{"compound": "Al(C2H5)3/NiAl(110) adsorption system (Al/Ni-terminated, 5.3 C2H5/nm² preadsorbed)", "system": "surface cell area 0.94 nm²", "method": "r²SCAN+rVV10//rev-vdW-DF2", "remark": "a rough estimate, and no saddle", "energy to press the molecule through the layer, relative to the gas [eV]": 0.62}
{"compound": "MoF5(ads) on F-precovered Mo(110) with an F areal density of 7.1 × 10^14 cm⁻²", "system": "surface cell area 1.12 nm²", "method": "r²SCAN+rVV10//rev-vdW-DF2", "remark": "a rough estimate, and no saddle; the path's top lies elsewhere", "energy to press the molecule through the layer, relative to the gas [eV]": -0.16}
{"compound": "Ru(C2H5)Cp(CO)2 adsorbed on Ru(0001) precovered with 10.1 O per nm²", "system": "surface cell area 1.59 nm²", "method": "optB88-vdW//rev-vdW-DF2", "remark": "a rough estimate, and no saddle; the path's top lies elsewhere", "energy to press the molecule through the layer, relative to the gas [eV]": 0.55}
{"compound": "SiH4 on Si-terminated C54 TiSi2(111) with preadsorbed CH3CH(CH3)O (4.4 nm⁻²)", "system": "surface cell area 1.36 nm²", "method": "r²SCAN+rVV10//rev-vdW-DF2", "remark": "the search may have missed a lower arrangement of the layer; a rough estimate, and no saddle", "energy to press the molecule through the layer, relative to the gas [eV]": 0.34}